Calculated properties

When the Pd-doped (10-12)[1-210] symmetric tilt GB in hcp Ru (one solute atom per 0.69 nm²) is calculated with DFT (PBEsol) (remark: only its sign in r2SCAN was checked against measurements), the change in ideal work of separation per segregant atom, Rice-Wang thermodynamic model, segregant at its most favourable site on either fracture surface (negative if embrittling) is -0.89 eV. When Ta-segregated Mo(110)/wz-AlN(000-1) coincidence interface, N-terminated (one solute atom per 0.84 nm², matched at 6:5 surface cells, rotated by 19.5°, AlN strained by 1.4% and -0.6%) is calculated with r2SCAN meta-GGA (remark: this method missed its lab check; an idealized interface, with no sites tried inside the AlN), the solute-induced change in the work of separation per solute atom in the Rice-Wang model, solute on the Mo side after fracture (negative = embrittling) is 0.21 eV and the change in work of separation per unit area (solute on the Mo fracture surface) is 0.04 J m⁻².